First-principles data

Task: estimate the GGA-PBEsol result for diamond (carbon) ((111) biaxial strain, ε = -0.5%).
Answer: lowest zone-center optical phonon frequency (negative if imaginary) 1309 1/cm, mean clamped-ion dielectric constant 5.860, direction-averaged n(0) 2.421 and optical birefringence (extraordinary minus ordinary) 0.012
Experimentally, unstrained C (diamond, Fd-3m) has an electronic permittivity of 5.7 (square of refractive index) and a refractive index of 2.42 (at 514.5 nm). Experimentally, unstrained C (graphite, P63/mmc) has a size of the birefringence of 0.5 (single crystal).

Task: estimate the LDA result for AlSc₂N₃ in P-3m1.
Answer: lowest zone-center optical phonon frequency (negative if imaginary) 191.6 1/cm

Q: What does GGA-PBEsol give for LiOH in R3m (-4.5% uniaxial strain along [0001])?
A: The lowest zone-center optical phonon frequency (negative if imaginary) is 363.5 1/cm and the mean clamped-ion dielectric constant is 2.663.

Q: What does GGA-PBEsol give for 2H-copper gallium oxide?
A: The lowest zone-center optical phonon frequency (negative if imaginary) is 54.28 1/cm, the mean clamped-ion dielectric constant is 5.932 and the direction-averaged n(0) is 2.436.

Q: What does PET-OMAD-S (machine-learned potential) give for SbGaPAs in R3m?
A: The lowest zone-center optical phonon frequency (negative if imaginary) is 49.70 1/cm.

Task: estimate the GFN1-xTB (tight binding) result for PbSi₂N₄ in I-42d.
Answer: lowest zone-center optical phonon frequency (negative if imaginary) 86.52 1/cm

Task: estimate the GGA-PBE result for MgHgZn2Te4 in P-4m2 (-2.25% uniaxial strain along [100], other dimensions held).
Answer: lowest zone-center optical phonon frequency (negative if imaginary) 25.36 1/cm

Q: What does PET-MAD-S 1.6 (machine-learned potential) give for WTi₃N₄ in P-3m1?
A: The lowest zone-center optical phonon frequency (negative if imaginary) is 124.1 1/cm.

Task: estimate the PBE+D3(BJ) result for Cd₂AsCl in R3m.
Answer: lowest zone-center optical phonon frequency (negative if imaginary) 26.77 1/cm

Q: What does PET-OMat-S (machine-learned potential) give for Mn₂Ir₂SnSi in Pmn2₁?
A: The lowest zone-center optical phonon frequency (negative if imaginary) is 56.72 1/cm.

Task: estimate the MACE-MPA-0 (machine-learned potential) result for B2 HfRu in Pm-3m (-3% (110) biaxial strain, out-of-plane dimension fixed).
Answer: lowest zone-center optical phonon frequency (negative if imaginary) 162.1 1/cm

Q: What does PBE+D3(BJ) give for α-bismuth triselenide?
A: The lowest zone-center optical phonon frequency (negative if imaginary) is 43.26 1/cm.

Task: estimate the GGA-PBE result for RbO₄Cl in F-43m.
Answer: lowest zone-center optical phonon frequency (negative if imaginary) -54.89 1/cm

Task: estimate the MEAM (force field) result for L10 iron platinum ((001) biaxial strain, ε = -0.8%).
Answer: lowest zone-center optical phonon frequency (negative if imaginary) 169.7 1/cm

Q: What does GGA-PBE give for hexagonal antiperovskite Ba₃NBi?
A: The lowest zone-center optical phonon frequency (negative if imaginary) is 24.97 1/cm.

Task: estimate the LDA result for indium monosulfide in P-6m2 ((0001) biaxial strain, ε = +3%).
Answer: lowest zone-center optical phonon frequency (negative if imaginary) 26.97 1/cm

Task: estimate the PET-OMAD-S (machine-learned potential) result for Na₄AsBr in I4/mmm ((001) biaxial strain, ε = -3%).
Answer: lowest zone-center optical phonon frequency (negative if imaginary) 22.48 1/cm

Task: estimate the MACE-MPA-0+D3(BJ) (machine-learned potential) result for Hf₅SiN₈ in R-3m.
Answer: lowest zone-center optical phonon frequency (negative if imaginary) 51.06 1/cm

Q: What does PET-MAD-S 1.6+D3(BJ) (machine-learned potential) give for In₃GaTeSe₃ in P3m1?
A: The lowest zone-center optical phonon frequency (negative if imaginary) is 17.71 1/cm.

Task: estimate the SevenNet-0 (machine-learned potential) result for Fe₂PtCo in Cmmm.
Answer: lowest zone-center optical phonon frequency (negative if imaginary) -56.15 1/cm

Task: estimate the GGA-PBEsol result for InGaO₃ in R3c (+1.6% [11-20] uniaxial strain, lateral dimensions fixed).
Answer: lowest zone-center optical phonon frequency (negative if imaginary) 129.9 1/cm

Q: What does PET-OMat-S (machine-learned potential) give for indium(III) phosphide (+2% (001) biaxial strain, out-of-plane dimension fixed)?
A: The lowest zone-center optical phonon frequency (negative if imaginary) is 268.1 1/cm.

Task: estimate the SevenNet-0 (machine-learned potential) result for Co₂Ni₃Cu₃ in P4mm.
Answer: lowest zone-center optical phonon frequency (negative if imaginary) 62.03 1/cm

Task: estimate the SevenNet-0 (machine-learned potential) result for C15 ZrV₂ in Fd-3m.
Answer: lowest zone-center optical phonon frequency (negative if imaginary) 40.25 1/cm